Computed values

KCeNi2Sb2 (P-3m1)
functional: DFT (PBE)
formation enthalpy: -0.53 eV per atom

YbGa6 (P4/nbm, No. 125)
functional: DFT (r2SCAN)
formation enthalpy: -0.31 eV per atom

Ba2AgSb (Fm-3m)
functional: hybrid DFT (HSE06)
calculated band gap: 0.48 eV

LiLu(CN2)2 (C2/m)
functional: DFT (r2SCAN)
remark: without LO-TO splitting
highest optical phonon frequency at Γ: 2097 1/cm

CsBaBi (P63/mmc)
functional: r2SCAN+rVV10
density: 6.15 g/cm3
cohesive energy of the solid: 2.79 eV per atom

LiGaS2 (I-42d, No. 122)
functional: DFT (PBEsol)
calculated band gap: 3.00 eV
experimental value: LiGaS2 (Pna21): band gap 4.15 eV

Hf4NiP2Te2 (P-3m1)
functional: r2SCAN+rVV10
volume per atom: 21.2 Å3/atom

ZrRhPb (P-62m, No. 189)
functional: r2SCAN+rVV10
volume per atom: 19.6 Å3/atom